DFT results

* TaNbMo2C2 (P3m1): WC calculated band-gap energy 0.00 eV
* TiCoSi (P-62m, no. 189): RPBE calculated band-gap energy 0.00 eV